Relaxed structures from a DFT study of Ni(CO)3 adsorbed on Al-terminated Ni2Al3(10-11)

They can include metastable forms and reference structures, such as a clean host or a free molecule. Learned potentials proposed many of the starting structures, and made any amorphous part.

A slab (Al60C3Ni31O3), relaxed in rev-vdW-DF2 with the first 50 atoms held:
97
Lattice="11.7163 0 0 -5.5533 10.3166 0 0 0 27.5" pbc="T T F"
Al 5.361 1.13 6
Al 1.908 3.193 6
Al -1.546 5.256 6
Al 6.716 7.32 6
Al 3.262 9.383 6
Al 2.685 0.572 6.108
Al 8.154 1.882 6.054
Al -0.769 2.635 6.108
Al 4.7 3.946 6.054
Al 7.493 4.698 6.108
Al 1.246 6.009 6.054
Al 4.039 6.762 6.108
Al -2.208 8.072 6.054
Al 0.585 8.825 6.108
Al 6.055 10.136 6.054
Ni 9.837 0.777 7.418
Ni 6.383 2.841 7.418
Ni 2.929 4.904 7.418
Ni -0.524 6.967 7.418
Ni -3.978 9.031 7.418
Ni 7.162 0.221 7.528
Ni 3.708 2.284 7.528
Ni 0.254 4.348 7.528
Ni -3.2 6.411 7.528
Ni 5.063 8.474 7.528
Al 2.598 0.427 8.839
Al -0.856 2.49 8.839
Al 7.407 4.553 8.839
Al 3.953 6.617 8.839
Al 0.499 8.68 8.839
Al 5.391 1.179 8.892
Al 8.184 1.932 8.946
Al 1.937 3.243 8.892
Al 4.73 3.995 8.946
Al -1.517 5.306 8.892
Al 1.276 6.059 8.946
Al 6.746 7.369 8.892
Al -2.178 8.122 8.946
Al 3.292 9.433 8.892
Al 6.085 10.185 8.946
Ni 7.074 0.074 10.257
Ni 3.62 2.138 10.257
Ni 0.166 4.201 10.257
Ni -3.287 6.264 10.257
Ni 4.975 8.328 10.257
Ni 0.945 1.582 10.366
Ni 9.207 3.645 10.366
Ni 5.753 5.708 10.366
Ni 2.299 7.771 10.366
Ni -1.155 9.835 10.366
Al 8.096 1.784 11.648
Al 4.643 3.856 11.64
Al 6.017 10.055 11.636
Al 2.608 0.446 11.708
Al -0.835 2.523 11.727
Al 7.418 4.577 11.722
Al -1.49 5.367 11.736
Al 1.198 5.919 11.652
Al 3.966 6.621 11.683
Al -2.272 7.981 11.667
Al 0.519 8.722 11.726
Al 5.404 1.225 11.759
Al 1.955 3.277 11.807
Al 6.76 7.405 11.774
Al 3.337 9.473 11.754
Ni 2.219 7.627 13.141
Ni -1.262 9.676 13.149
Ni 0.825 1.403 13.196
Ni 9.069 3.428 13.186
Ni 5.655 5.51 13.177
Ni -0.492 7.07 13.217
Ni 9.886 0.852 13.296
Ni 6.399 2.903 13.27
Ni 3.024 4.99 13.257
Ni -3.901 9.089 13.289
Al 4.513 3.676 14.446
Al -1.602 5.218 14.388
Al 1.222 5.891 14.427
Al 4.15 6.896 14.404
Al 5.865 9.758 14.389
Al 2.709 0.637 14.467
Al 5.345 1.082 14.461
Al 7.989 1.654 14.46
Al -0.773 2.639 14.517
Al 7.491 4.68 14.508
Al 6.841 7.213 14.469
Al 3.17 9.395 14.454
Al 1.849 3.209 14.564
Al -2.253 7.93 14.554
Al 0.541 8.789 14.565
C 0.049 4.572 15.247
O 0.405 3.297 15.87
Ni -0.497 6.837 15.993
C 0.903 7.44 16.91
C -1.856 6.669 17.134
O 1.736 7.727 17.663
O -2.661 6.545 17.951

A slab (Al60C3Ni31O3), relaxed in rev-vdW-DF2 with the first 50 atoms held:
97
Lattice="11.7163 0 0 -5.5533 10.3166 0 0 0 27.5" pbc="T T F"
Al 5.361 1.13 6
Al 1.908 3.193 6
Al -1.546 5.256 6
Al 6.716 7.32 6
Al 3.262 9.383 6
Al 2.685 0.572 6.108
Al 8.154 1.882 6.054
Al -0.769 2.635 6.108
Al 4.7 3.946 6.054
Al 7.493 4.698 6.108
Al 1.246 6.009 6.054
Al 4.039 6.762 6.108
Al -2.208 8.072 6.054
Al 0.585 8.825 6.108
Al 6.055 10.136 6.054
Ni 9.837 0.777 7.418
Ni 6.383 2.841 7.418
Ni 2.929 4.904 7.418
Ni -0.524 6.967 7.418
Ni -3.978 9.031 7.418
Ni 7.162 0.221 7.528
Ni 3.708 2.284 7.528
Ni 0.254 4.348 7.528
Ni -3.2 6.411 7.528
Ni 5.063 8.474 7.528
Al 2.598 0.427 8.839
Al -0.856 2.49 8.839
Al 7.407 4.553 8.839
Al 3.953 6.617 8.839
Al 0.499 8.68 8.839
Al 5.391 1.179 8.892
Al 8.184 1.932 8.946
Al 1.937 3.243 8.892
Al 4.73 3.995 8.946
Al -1.517 5.306 8.892
Al 1.276 6.059 8.946
Al 6.746 7.369 8.892
Al -2.178 8.122 8.946
Al 3.292 9.433 8.892
Al 6.085 10.185 8.946
Ni 7.074 0.074 10.257
Ni 3.62 2.138 10.257
Ni 0.166 4.201 10.257
Ni -3.287 6.264 10.257
Ni 4.975 8.328 10.257
Ni 0.945 1.582 10.366
Ni 9.207 3.645 10.366
Ni 5.753 5.708 10.366
Ni 2.299 7.771 10.366
Ni -1.155 9.835 10.366
Al 8.115 1.798 11.623
Al 4.646 3.849 11.65
Al 1.209 5.935 11.646
Al 6.004 10.053 11.647
Al 2.617 0.459 11.724
Al 5.429 1.206 11.746
Al -0.846 2.504 11.69
Al 7.443 4.588 11.74
Al 3.968 6.645 11.726
Al 6.753 7.419 11.749
Al -2.285 7.986 11.671
Al 0.504 8.686 11.706
Al 1.957 3.298 11.778
Al -1.479 5.35 11.771
Al 3.308 9.47 11.796
Ni -3.936 9.105 13.116
Ni 9.9 0.885 13.245
Ni 0.872 1.453 13.205
Ni 6.427 2.876 13.227
Ni 9.092 3.456 13.197
Ni 5.66 5.5 13.172
Ni 2.201 7.576 13.225
Ni -1.25 9.679 13.152
Ni 2.977 5 13.314
Ni -0.519 7.101 13.334
Al 5.272 1.147 14.44
Al 7.969 1.51 14.39
Al -0.685 2.841 14.402
Al 0.979 5.655 14.406
Al 0.694 8.971 14.432
Al 5.965 10.049 14.447
Al 1.987 3.123 14.489
Al 4.596 3.731 14.469
Al -1.796 5.402 14.456
Al 4.114 6.795 14.502
Al 6.882 7.045 14.474
Al 3.382 9.316 14.544
Al 2.67 0.48 14.622
Al 7.448 4.513 14.595
Al -2.286 8.099 14.653
C -4.377 8.803 15.182
O -3.158 9.311 15.867
Ni 5.277 8.351 16.09
C 5.309 6.884 17.107
C 4.824 9.72 17.142
O 10.075 0.266 17.85
O 5.291 5.965 17.809

A slab (Al60C3Ni31O3), relaxed in rev-vdW-DF2 with the first 50 atoms held:
97
Lattice="11.7163 0 0 -5.5533 10.3166 0 0 0 27.5" pbc="T T F"
Al 5.361 1.13 6
Al 1.908 3.193 6
Al -1.546 5.256 6
Al 6.716 7.32 6
Al 3.262 9.383 6
Al 2.685 0.572 6.108
Al 8.154 1.882 6.054
Al -0.769 2.635 6.108
Al 4.7 3.946 6.054
Al 7.493 4.698 6.108
Al 1.246 6.009 6.054
Al 4.039 6.762 6.108
Al -2.208 8.072 6.054
Al 0.585 8.825 6.108
Al 6.055 10.136 6.054
Ni 9.837 0.777 7.418
Ni 6.383 2.841 7.418
Ni 2.929 4.904 7.418
Ni -0.524 6.967 7.418
Ni -3.978 9.031 7.418
Ni 7.162 0.221 7.528
Ni 3.708 2.284 7.528
Ni 0.254 4.348 7.528
Ni -3.2 6.411 7.528
Ni 5.063 8.474 7.528
Al 2.598 0.427 8.839
Al -0.856 2.49 8.839
Al 7.407 4.553 8.839
Al 3.953 6.617 8.839
Al 0.499 8.68 8.839
Al 5.391 1.179 8.892
Al 8.184 1.932 8.946
Al 1.937 3.243 8.892
Al 4.73 3.995 8.946
Al -1.517 5.306 8.892
Al 1.276 6.059 8.946
Al 6.746 7.369 8.892
Al -2.178 8.122 8.946
Al 3.292 9.433 8.892
Al 6.085 10.185 8.946
Ni 7.074 0.074 10.257
Ni 3.62 2.138 10.257
Ni 0.166 4.201 10.257
Ni -3.287 6.264 10.257
Ni 4.975 8.328 10.257
Ni 0.945 1.582 10.366
Ni 9.207 3.645 10.366
Ni 5.753 5.708 10.366
Ni 2.299 7.771 10.366
Ni -1.155 9.835 10.366
Al 8.111 1.798 11.642
Al 4.648 3.874 11.646
Al -2.249 7.977 11.642
Al 2.619 0.45 11.685
Al -0.852 2.505 11.717
Al 7.421 4.585 11.723
Al 1.183 5.907 11.653
Al 3.972 6.652 11.744
Al 0.503 8.686 11.686
Al 5.999 10.04 11.665
Al 5.422 1.226 11.759
Al 1.971 3.282 11.75
Al -1.498 5.347 11.752
Al 6.771 7.414 11.783
Al 3.304 9.473 11.795
Ni 2.16 7.56 13.144
Ni 0.859 1.421 13.173
Ni 9.079 3.466 13.191
Ni 5.65 5.55 13.22
Ni -3.889 9.13 13.194
Ni -1.225 9.672 13.151
Ni 9.917 0.844 13.318
Ni 6.439 2.917 13.26
Ni 2.938 4.975 13.271
Ni -0.484 7.041 13.272
Al 2.757 0.631 14.44
Al 8.016 1.606 14.428
Al 4.538 3.673 14.408
Al -1.643 5.283 14.433
Al -2.321 7.907 14.446
Al 0.653 8.874 14.432
Al 5.385 1.1 14.462
Al -0.732 2.75 14.468
Al 1.891 3.172 14.452
Al 7.476 4.731 14.507
Al 1.043 5.749 14.528
Al 6.777 7.329 14.515
Al 3.287 9.315 14.524
Al 6.048 10.018 14.507
Al 3.963 6.66 14.577
C 4.6 8.24 15.569
O 6.016 8.605 15.713
O 1.16 6.034 16.514
C 2.084 6.743 16.843
Ni 3.521 7.663 16.987
C 4.434 8.086 18.462
O 5.041 8.332 19.408

A slab (Al60C3Ni31O3), relaxed in rev-vdW-DF2 with the first 50 atoms held:
97
Lattice="11.7163 0 0 -5.5533 10.3166 0 0 0 27.5" pbc="T T F"
Al 5.361 1.13 6
Al 1.908 3.193 6
Al -1.546 5.256 6
Al 6.716 7.32 6
Al 3.262 9.383 6
Al 2.685 0.572 6.108
Al 8.154 1.882 6.054
Al -0.769 2.635 6.108
Al 4.7 3.946 6.054
Al 7.493 4.698 6.108
Al 1.246 6.009 6.054
Al 4.039 6.762 6.108
Al -2.208 8.072 6.054
Al 0.585 8.825 6.108
Al 6.055 10.136 6.054
Ni 9.837 0.777 7.418
Ni 6.383 2.841 7.418
Ni 2.929 4.904 7.418
Ni -0.524 6.967 7.418
Ni -3.978 9.031 7.418
Ni 7.162 0.221 7.528
Ni 3.708 2.284 7.528
Ni 0.254 4.348 7.528
Ni -3.2 6.411 7.528
Ni 5.063 8.474 7.528
Al 2.598 0.427 8.839
Al -0.856 2.49 8.839
Al 7.407 4.553 8.839
Al 3.953 6.617 8.839
Al 0.499 8.68 8.839
Al 5.391 1.179 8.892
Al 8.184 1.932 8.946
Al 1.937 3.243 8.892
Al 4.73 3.995 8.946
Al -1.517 5.306 8.892
Al 1.276 6.059 8.946
Al 6.746 7.369 8.892
Al -2.178 8.122 8.946
Al 3.292 9.433 8.892
Al 6.085 10.185 8.946
Ni 7.074 0.074 10.257
Ni 3.62 2.138 10.257
Ni 0.166 4.201 10.257
Ni -3.287 6.264 10.257
Ni 4.975 8.328 10.257
Ni 0.945 1.582 10.366
Ni 9.207 3.645 10.366
Ni 5.753 5.708 10.366
Ni 2.299 7.771 10.366
Ni -1.155 9.835 10.366
Al 8.091 1.776 11.648
Al 4.646 3.866 11.647
Al 6.011 10.049 11.647
Al 2.603 0.449 11.691
Al -0.834 2.527 11.733
Al 7.429 4.59 11.733
Al -1.479 5.37 11.718
Al 1.198 5.918 11.658
Al 3.97 6.631 11.691
Al -2.265 7.986 11.659
Al 0.526 8.725 11.732
Al 5.402 1.229 11.761
Al 1.962 3.28 11.797
Al 6.767 7.409 11.797
Al 3.331 9.466 11.761
Ni 2.222 7.617 13.149
Ni -1.254 9.694 13.149
Ni 0.821 1.429 13.176
Ni 9.054 3.388 13.171
Ni 3.009 5.009 13.246
Ni 5.678 5.527 13.176
Ni -0.469 7.06 13.159
Ni -3.923 9.15 13.247
Ni 9.895 0.826 13.295
Ni 6.399 2.914 13.295
Al -1.591 5.182 14.323
Al 2.709 0.693 14.433
Al 4.469 3.661 14.43
Al 4.135 6.841 14.433
Al 5.914 9.797 14.43
Al 5.377 1.064 14.472
Al 8.013 1.645 14.472
Al -0.793 2.633 14.535
Al 1.753 3.282 14.538
Al 7.503 4.676 14.536
Al 1.213 5.928 14.505
Al 6.868 7.225 14.538
Al -2.262 8.004 14.506
Al 3.197 9.366 14.472
Al 0.512 8.702 14.628
C 0.064 4.518 15.225
C -2.961 6.324 15.225
Ni -0.616 6.811 15.815
O 0.369 3.24 15.918
O 7.486 5.986 15.919
C -0.234 7.45 17.405
O 0.023 7.879 18.446

A slab (Al60C3Ni31O3), relaxed in rev-vdW-DF2 with the first 50 atoms held:
97
Lattice="11.7163 0 0 -5.5533 10.3166 0 0 0 27.5" pbc="T T F"
Al 5.361 1.13 6
Al 1.908 3.193 6
Al -1.546 5.256 6
Al 6.716 7.32 6
Al 3.262 9.383 6
Al 2.685 0.572 6.108
Al 8.154 1.882 6.054
Al -0.769 2.635 6.108
Al 4.7 3.946 6.054
Al 7.493 4.698 6.108
Al 1.246 6.009 6.054
Al 4.039 6.762 6.108
Al -2.208 8.072 6.054
Al 0.585 8.825 6.108
Al 6.055 10.136 6.054
Ni 9.837 0.777 7.418
Ni 6.383 2.841 7.418
Ni 2.929 4.904 7.418
Ni -0.524 6.967 7.418
Ni -3.978 9.031 7.418
Ni 7.162 0.221 7.528
Ni 3.708 2.284 7.528
Ni 0.254 4.348 7.528
Ni -3.2 6.411 7.528
Ni 5.063 8.474 7.528
Al 2.598 0.427 8.839
Al -0.856 2.49 8.839
Al 7.407 4.553 8.839
Al 3.953 6.617 8.839
Al 0.499 8.68 8.839
Al 5.391 1.179 8.892
Al 8.184 1.932 8.946
Al 1.937 3.243 8.892
Al 4.73 3.995 8.946
Al -1.517 5.306 8.892
Al 1.276 6.059 8.946
Al 6.746 7.369 8.892
Al -2.178 8.122 8.946
Al 3.292 9.433 8.892
Al 6.085 10.185 8.946
Ni 7.074 0.074 10.257
Ni 3.62 2.138 10.257
Ni 0.166 4.201 10.257
Ni -3.287 6.264 10.257
Ni 4.975 8.328 10.257
Ni 0.945 1.582 10.366
Ni 9.207 3.645 10.366
Ni 5.753 5.708 10.366
Ni 2.299 7.771 10.366
Ni -1.155 9.835 10.366
Al 4.647 3.864 11.633
Al 1.184 5.941 11.639
Al 6.028 10.049 11.646
Al 2.609 0.456 11.724
Al 5.408 1.229 11.745
Al 8.103 1.797 11.651
Al -0.844 2.5 11.701
Al 7.433 4.607 11.75
Al 3.949 6.631 11.699
Al -2.282 7.961 11.7
Al 0.543 8.73 11.739
Al 1.953 3.288 11.775
Al -1.48 5.341 11.767
Al 6.757 7.407 11.793
Al 3.336 9.473 11.762
Ni -1.244 9.649 13.122
Ni 0.828 1.407 13.226
Ni 9.091 3.484 13.182
Ni 5.622 5.515 13.164
Ni -0.487 7.082 13.188
Ni 2.204 7.593 13.209
Ni 9.915 0.856 13.277
Ni 6.431 2.906 13.258
Ni 2.962 4.995 13.275
Ni -3.904 9.104 13.268
Al 5.406 1.049 14.417
Al -0.736 2.794 14.431
Al 4.529 3.651 14.404
Al 1.018 5.741 14.388
Al 4.121 6.861 14.437
Al 5.904 9.793 14.414
Al 2.741 0.595 14.481
Al 8.045 1.671 14.451
Al 1.902 3.172 14.481
Al -1.677 5.38 14.453
Al 6.82 7.235 14.503
Al 3.201 9.396 14.451
Al 7.418 4.649 14.573
Al 0.546 8.755 14.623
Al -2.196 8.042 14.751
Ni -3.307 6.24 16.081
C -0.79 8.636 16.357
C 8.945 4.869 17.064
C -3.839 7.582 17.119
O -0.73 8.806 17.517
O 9.263 3.966 17.719
O -4.151 8.456 17.812

A slab (Al60C3Ni31O3), relaxed in rev-vdW-DF2 with the first 50 atoms held:
97
Lattice="11.7163 0 0 -5.5533 10.3166 0 0 0 27.5" pbc="T T F"
Al 5.361 1.13 6
Al 1.908 3.193 6
Al -1.546 5.256 6
Al 6.716 7.32 6
Al 3.262 9.383 6
Al 2.685 0.572 6.108
Al 8.154 1.882 6.054
Al -0.769 2.635 6.108
Al 4.7 3.946 6.054
Al 7.493 4.698 6.108
Al 1.246 6.009 6.054
Al 4.039 6.762 6.108
Al -2.208 8.072 6.054
Al 0.585 8.825 6.108
Al 6.055 10.136 6.054
Ni 9.837 0.777 7.418
Ni 6.383 2.841 7.418
Ni 2.929 4.904 7.418
Ni -0.524 6.967 7.418
Ni -3.978 9.031 7.418
Ni 7.162 0.221 7.528
Ni 3.708 2.284 7.528
Ni 0.254 4.348 7.528
Ni -3.2 6.411 7.528
Ni 5.063 8.474 7.528
Al 2.598 0.427 8.839
Al -0.856 2.49 8.839
Al 7.407 4.553 8.839
Al 3.953 6.617 8.839
Al 0.499 8.68 8.839
Al 5.391 1.179 8.892
Al 8.184 1.932 8.946
Al 1.937 3.243 8.892
Al 4.73 3.995 8.946
Al -1.517 5.306 8.892
Al 1.276 6.059 8.946
Al 6.746 7.369 8.892
Al -2.178 8.122 8.946
Al 3.292 9.433 8.892
Al 6.085 10.185 8.946
Ni 7.074 0.074 10.257
Ni 3.62 2.138 10.257
Ni 0.166 4.201 10.257
Ni -3.287 6.264 10.257
Ni 4.975 8.328 10.257
Ni 0.945 1.582 10.366
Ni 9.207 3.645 10.366
Ni 5.753 5.708 10.366
Ni 2.299 7.771 10.366
Ni -1.155 9.835 10.366
Al 8.101 1.81 11.636
Al -2.259 7.979 11.641
Al 5.996 10.038 11.649
Al 2.614 0.447 11.722
Al -0.836 2.524 11.727
Al 1.978 3.295 11.737
Al 4.651 3.846 11.666
Al 7.419 4.571 11.708
Al 1.191 5.924 11.652
Al 3.98 6.654 11.726
Al 0.497 8.694 11.684
Al 5.416 1.209 11.773
Al -1.494 5.338 11.807
Al 6.78 7.402 11.759
Al 3.306 9.491 11.754
Ni 5.665 5.538 13.148
Ni 2.21 7.632 13.142
Ni 0.82 1.357 13.186
Ni 9.108 3.455 13.196
Ni 3.006 4.981 13.217
Ni -1.282 9.653 13.177
Ni 9.881 0.855 13.296
Ni 6.4 2.936 13.288
Ni -0.492 7.091 13.257
Ni -3.93 9.074 13.27
Al 7.913 1.536 14.389
Al 1.9 3.126 14.389
Al 1.156 5.931 14.429
Al -2.355 7.779 14.445
Al 0.652 8.986 14.405
Al 2.671 0.561 14.508
Al 5.21 1.188 14.468
Al -0.764 2.633 14.517
Al 7.54 4.751 14.467
Al 6.682 7.283 14.461
Al 3.317 9.307 14.455
Al 5.933 9.881 14.46
Al 4.598 3.837 14.55
Al -1.504 5.212 14.564
Al 4.03 6.705 14.565
C 0.55 4.273 15.249
O -0.742 3.981 15.87
Ni 2.811 4.865 15.993
C 2.679 6.378 16.919
C 3.33 3.588 17.122
O 2.543 7.247 17.673
O 3.622 2.821 17.934
